Calculated properties

rev-vdW-DF2 predicts that the reaction Al(CH3)2ClI* → Al(CH3)2I* + Cl* on Al/Sc-terminated Al3Sc(111) has a Al-Cl distance in the transition state (breaking bond) of 2.60 Å, a magnitude of the transition state's imaginary frequency (rigid slab) of 51 cm-1, a net Bader charge on the adsorbate in the transition state of -0.83 e and a zero-point correction to the forward barrier of -0.01 eV.